{"formula": "gamma′-V2O5", "sg": "Pnma", "case": "(100) surface, on: cation", "xc": "r²SCAN+U", "adsorption energy of H2O on a metal or metalloid ion [eV]": -0.80}
{"formula": "Cu1 Mn1 O6 Te1", "sg": "C2, monoclinic", "case": "(001) surface plane, on: cation", "xc": "r²SCAN+U", "adsorption energy of H2O on a metal or metalloid ion [eV]": -1.09, "adsorption energy of NH3 on a metal or metalloid ion [eV]": -1.56, "adsorption energy of H2O on a metal or metalloid ion less that of NH3 [eV]": 0.47}
{"formula": "Cd1 Nb6 O26 Ti5", "sg": "P2/m, monoclinic", "case": "(001) surface plane, on: cation", "xc": "DFT-r2SCAN", "adsorption energy of H2O on a metal or metalloid ion [eV]": -0.77, "adsorption energy of NH3 on a metal or metalloid ion [eV]": -0.92, "adsorption energy of H2O on a metal or metalloid ion less that of NH3 [eV]": 0.15}
{"formula": "PtTi4O10", "sg": "I41/a", "case": "(211) surface, on: cation", "xc": "DFT-r2SCAN", "adsorption energy of H2O on a metal or metalloid ion [eV]": -1.45, "adsorption energy of NH3 on a metal or metalloid ion [eV]": -2.30, "adsorption energy of H2O on a metal or metalloid ion less that of NH3 [eV]": 0.85}
{"formula": "Cu1 O22 Sc1 Ti10", "sg": "C2/m, monoclinic", "case": "(001) surface plane", "xc": "r²SCAN+U", "adsorption energy of H2O on a metal or metalloid ion [eV]": -0.58, "adsorption energy of CO on a metal or metalloid ion [eV]": -1.41, "adsorption energy of CO on a metal or metalloid ion less that of H2O [eV]": -0.83}
{"formula": "Mo1 O6 Te1", "sg": "C2/c, monoclinic", "case": "(13-1) surface plane", "xc": "r²SCAN+U", "remark": "with the H2O split", "adsorption energy of H2O on a metal or metalloid ion [eV]": -1.51, "adsorption energy of H2O on a metal or metalloid ion less that of NH3 [eV]": 0.12}
{"formula": "Mn1 O6 Ti2", "sg": "Pbcn, orthorhombic", "case": "(310) surface plane", "xc": "r²SCAN+U", "adsorption energy of H2O on a metal or metalloid ion [eV]": -1.59, "adsorption energy of NH3 on a metal or metalloid ion [eV]": -1.81, "adsorption energy of H2O on a metal or metalloid ion less that of NH3 [eV]": 0.22}
{"formula": "Ga2Mo3O12", "sg": "P2/c", "case": "(011) surface", "xc": "r²SCAN+U", "adsorption energy of H2O on a metal or metalloid ion [eV]": -1.07, "adsorption energy of NH3 on a metal or metalloid ion [eV]": -1.46, "adsorption energy of H2O on a metal or metalloid ion less that of NH3 [eV]": 0.39}